rVV10 run on C12H10Cl2CdN2O4 (P-1) finished: lowest optical phonon at the zone centre (negative if imaginary) = 24.44 cm⁻¹
PET-OMAD-S+D3(BJ) (machine-learned potential) run on C6H7NO3 (P21/m), at 3 GPa finished: lowest optical phonon at the zone centre (negative if imaginary) = 68.41 cm⁻¹
MACE-MPA-0 (machine-learned potential) run on AgNiPd6 (P4/mmm) finished: lowest optical phonon at the zone centre (negative if imaginary) = 91.38 cm⁻¹
r2SCAN run on Bi2O6U (P-3m1), +3% (0001) biaxial strain finished: lowest optical phonon at the zone centre (negative if imaginary) = 57.33 cm⁻¹, mean electronic relative permittivity = 7.036, long-wavelength refractive index (mean over directions) = 2.653, birefringence (extraordinary less ordinary index) = -0.084
EAM (force field) run on Au4Cu3Ni (Pmmm) (remark: doubtful: it relaxed to a cell whose proportions differ from the given one's by over 8%) finished: lowest optical phonon at the zone centre (negative if imaginary) = 65.78 cm⁻¹
MACE-MPA-0 (machine-learned potential) run on Al3As2InN2 (R3m) finished: lowest optical phonon at the zone centre (negative if imaginary) = 50.98 cm⁻¹
PBEsol run on Al2As3In4Sb3 (P-4m2) finished: lowest optical phonon at the zone centre (negative if imaginary) = 29.51 cm⁻¹
PET-MAD-S 1.6+D3(BJ) (machine-learned potential) run on AgAlCd2S4 (I-42m) finished: lowest optical phonon at the zone centre (negative if imaginary) = 43.66 cm⁻¹
MACE-MPA-0 (machine-learned potential) run on V5MnCo4 (P4/mmm) (remark: doubtful: it relaxed to a cell whose proportions differ from the given one's by over 8%) finished: lowest optical phonon at the zone centre (negative if imaginary) = 69.34 cm⁻¹
HSE06 run on AlGaMn2 (P4/mmm) (remark: doubtful) finished: lowest optical phonon at the zone centre (negative if imaginary) = 154.3 cm⁻¹
PET-OMat-S (machine-learned potential) run on Cu2Rh7Sr3 (R-3m) finished: lowest optical phonon at the zone centre (negative if imaginary) = 70.71 cm⁻¹
PBEsol run on H6NiPb (R-3m) finished: lowest optical phonon at the zone centre (negative if imaginary) = -37.78 cm⁻¹, mean electronic relative permittivity = 10.22, long-wavelength refractive index (mean over directions) = 3.197, birefringence (extraordinary less ordinary index) = 0.031
PBEsol run on La6Bi3PSe2 (C2/m) finished: lowest optical phonon at the zone centre (negative if imaginary) = 44.44 cm⁻¹
PET-OMat-S (machine-learned potential) run on Co4TaTi3 (R-3m) finished: lowest optical phonon at the zone centre (negative if imaginary) = 84.58 cm⁻¹
MACE-MPA-0 (machine-learned potential) run on Al2Se6Zn3 (R3) finished: lowest optical phonon at the zone centre (negative if imaginary) = 58.27 cm⁻¹
PET-OMat-S (machine-learned potential) run on V2PdCu (P4/mmm) finished: lowest optical phonon at the zone centre (negative if imaginary) = 126.0 cm⁻¹
PBEsol run on GaGeV2 (P63/mmc) finished: lowest optical phonon at the zone centre (negative if imaginary) = 106.1 cm⁻¹
PET-MAD-S 1.6 (machine-learned potential) run on CuIrNb2Ti2 (P4/mmm) finished: lowest optical phonon at the zone centre (negative if imaginary) = 93.79 cm⁻¹
N12 run on AuIn3P2Te2 (P-4m2) finished: lowest optical phonon at the zone centre (negative if imaginary) = 19.90 cm⁻¹
CHGNet 0.3.0+D3(BJ) (machine-learned potential) run on C2H4N4 (P21/c), at 0.5 GPa finished: lowest optical phonon at the zone centre (negative if imaginary) = 38.45 cm⁻¹
MACE-MPA-0 (machine-learned potential) run on CaIr4La2Mg3 (C222) finished: lowest optical phonon at the zone centre (negative if imaginary) = 50.10 cm⁻¹
MACE-MPA-0 (machine-learned potential) run on Hf3O5 (C2/c) finished: lowest optical phonon at the zone centre (negative if imaginary) = -132.0 cm⁻¹
r2SCAN run on Ta4RhAl (I422) finished: lowest optical phonon at the zone centre (negative if imaginary) = 69.51 cm⁻¹
SevenNet-0 (machine-learned potential) run on LiLuRhSb (F-43m) finished: lowest optical phonon at the zone centre (negative if imaginary) = 101.0 cm⁻¹